Simulation summary

Task: estimate the transition-state theory on r2SCAN+rVV10 result for the reaction O-[C2H6ClSi]* + MoO2Cl2 → O-MoOCl2(O[C2H6ClSi])* at a full inhibitor layer of dichlorodimethylsilane (bound by SiMe2Cl2 + H* → SiC2H6Cl* + HCl; 2.8 per nm²) on amorphous SiO$_2$ with 4.1 OH per 100 Å² of surface (at a gas pressure of 10 Pa, in a 1.45 nm² simulation cell) (remark: not checked against measurements; one patch of a glass that a learned potential made; the product can fall back, so it assumes a further step that takes 1 s; the slab has a lower form; with estimated vibrations).
Answer: log10 of the site-normalized net reaction rate in s⁻¹ at 250 °C, with competing channels neglected -11.9, log10 of the site-normalized net reaction rate in s⁻¹ at 400 °C, with competing channels neglected -11.2 and log10 of the site-normalized net reaction rate in s⁻¹ at 550 °C, with competing channels neglected -11.7

Task: estimate the transition-state theory on r2SCAN+rVV10 result for the reaction SiH2(NEt2)2 → C8H21N2Si* + H* (by C-H scission; SiH2(NEt2)2 = bis(diethylamino)silane) at a full inhibitor layer of (dimethylamino)trimethylsilane (bound by SiMe3(NMe2) → SiC5H14N* + ½ H2; 1.9 per nm²) on clean (0001) facet of Ru (at a gas pressure of 10 Pa, in a 1.57 nm² simulation cell) (remark: not checked against measurements; an unconfirmed saddle; assumes that the H is carried off; the inhibitors move aside, over an unknown barrier; with estimated vibrations).
Answer: log10 of the site-normalized net reaction rate in s⁻¹ at 150 °C, with competing channels neglected -5.1, log10 of the site-normalized net reaction rate in s⁻¹ at 250 °C, with competing channels neglected -4.9 and log10 of the site-normalized net reaction rate in s⁻¹ at 350 °C, with competing channels neglected -4.6

Task: estimate the transition-state theory on optB88-vdW//r2SCAN+rVV10 result for the reaction Mo(MeCp)(CO)2(NO) → O* + C8H7MoNO2* (Mo(MeCp)(CO)2(NO) = dicarbonyl(methylcyclopentadienyl)(nitrosyl)molybdenum) at a full inhibitor layer of bis(dimethylamino)dimethylsilane (bound by SiMe2(NMe2)2 → SiC6H17N2* + ½ H2; 2.0 per nm²), less one molecule per cell, on clean (110) facet of Mo (at a gas pressure of 10 Pa, in a 1.54 nm² simulation cell) (remark: not checked against measurements; from a constrained structure, not a true saddle; with estimated vibrations).
Answer: log10 of the site-normalized net reaction rate in s⁻¹ at 150 °C, with competing channels neglected 4.2, log10 of the site-normalized net reaction rate in s⁻¹ at 250 °C, with competing channels neglected 4.2 and log10 of the site-normalized net reaction rate in s⁻¹ at 350 °C, with competing channels neglected 4.1

Q: What does transition-state theory on optB88-vdW//r2SCAN+rVV10 give for the reaction [C2H5O]* + Ru(EtCp)(dmpd) → dmpd* + [C2H5O]Ru(EtCp) (Ru(EtCp)(dmpd) = (2,4-dimethylpentadienyl)(ethylcyclopentadienyl)ruthenium) at a full inhibitor layer of ethanol (bound by EtOH → C2H5O* + ½ H2; 6.7 per nm²), less one molecule per cell, on bare TiN(100) (1.78 nm² cell, gas at 10 Pa) (remark: not checked against measurements; from a constrained structure, not a true saddle; the final products' energy is unknown; with estimated vibrations)?
A: The log10 of the site-normalized net reaction rate in s⁻¹ at 150 °C, with competing channels neglected is -60.6, the log10 of the site-normalized net reaction rate in s⁻¹ at 250 °C, with competing channels neglected is -49.3 and the log10 of the site-normalized net reaction rate in s⁻¹ at 350 °C, with competing channels neglected is -41.6.

Task: estimate the transition-state theory on HSE06-D3(BJ)//r2SCAN+rVV10 result for the reaction N-H* + Hf(OtBu)4 → N-Hf(OtBu)3* + tBuOH (Hf(OtBu)4 = tetrakis(tert-butoxo)hafnium) at a full inhibitor layer of acetic acid (bound by AcOH + NH2* → C2H3O2* + NH3; 4.3 per nm²), less one molecule per cell, on amorphous Si$_3$N$_4$ surface with 4.3 NH$_2$ nm⁻² and 4.3 NH nm⁻² (at a gas pressure of 10 Pa, in a 1.16 nm² simulation cell) (remark: not checked against measurements; crowded by its periodic images; its edge-sharing tetrahedra may be unusually reactive; one patch of a glass that a learned potential made; the slab has a lower form; with estimated vibrations).
Answer: log10 of the site-normalized net reaction rate in s⁻¹ at 150 °C, with competing channels neglected -21.9, log10 of the site-normalized net reaction rate in s⁻¹ at 250 °C, with competing channels neglected -19.2 and log10 of the site-normalized net reaction rate in s⁻¹ at 350 °C, with competing channels neglected -17.4

Q: What does transition-state theory on r2SCAN+rVV10 give for the reaction O-H* + GaCl3 → O-GaCl2* + HCl at a full inhibitor layer of (dimethylamino)trimethylsilane (bound by SiMe3(NMe2) + H* → SiC3H9* + C2H7N; 2.7 per nm²) on amorphous Al$_2$O$_3$ with 7.2 OH per 100 Å² of surface (at a gas pressure of 10 Pa, in a 1.11 nm² simulation cell) (remark: not checked against measurements; one patch of a glass that a learned potential made; the slab has a lower form; with estimated vibrations)?
A: The log10 of the site-normalized net reaction rate in s⁻¹ at 150 °C, with competing channels neglected is -1.1, the log10 of the site-normalized net reaction rate in s⁻¹ at 250 °C, with competing channels neglected is 0.8 and the log10 of the site-normalized net reaction rate in s⁻¹ at 350 °C, with competing channels neglected is 0.6.

Q: What does transition-state theory on r2SCAN+rVV10 give for the reaction Hf(NEtMe)4 → Hf(NEtMe)3* + NEtMe* (Hf(NEtMe)4 = tetrakis(ethylmethylamido)hafnium) at a full inhibitor layer of butanal (bound by butanal → C4H7O* + ½ H2; 4.0 per nm²) on clean (110) facet of W (at a gas pressure of 10 Pa, in a 1.48 nm² simulation cell) (remark: not checked against measurements; from a constrained structure, not a true saddle; the final products' energy is unknown; the inhibitors move aside, over an unknown barrier; with estimated vibrations)?
A: The log10 of the site-normalized net reaction rate in s⁻¹ at 150 °C, with competing channels neglected is -46.7, the log10 of the site-normalized net reaction rate in s⁻¹ at 250 °C, with competing channels neglected is -39.2 and the log10 of the site-normalized net reaction rate in s⁻¹ at 350 °C, with competing channels neglected is -34.0.

Q: What does transition-state theory on rev-vdW-DF2//r2SCAN+rVV10 give for the reaction O-[C4H12NSi]* + Hf(MeCp)2Me2 → O-Hf(MeCp)2Me* + [C4H12NSi]Me (Hf(MeCp)2Me2 = dimethylbis(methylcyclopentadienyl)hafnium) at a full inhibitor layer of bis(dimethylamino)dimethylsilane (bound by SiMe2(NMe2)2 + H* → SiC4H12N* + C2H7N; 1.7 per nm²) on amorphous HfO$_2$ with 6.7 OH per 100 Å² of surface (at a gas pressure of 10 Pa, in a 1.19 nm² simulation cell) (remark: not checked against measurements; crowded by its periodic images; from a constrained structure, not a true saddle; one patch of a glass that a learned potential made; other bonds change too; the final products' energy is unknown; with estimated vibrations)?
A: The log10 of the site-normalized net reaction rate in s⁻¹ at 150 °C, with competing channels neglected is -41.0, the log10 of the site-normalized net reaction rate in s⁻¹ at 250 °C, with competing channels neglected is -33.8 and the log10 of the site-normalized net reaction rate in s⁻¹ at 350 °C, with competing channels neglected is -28.9.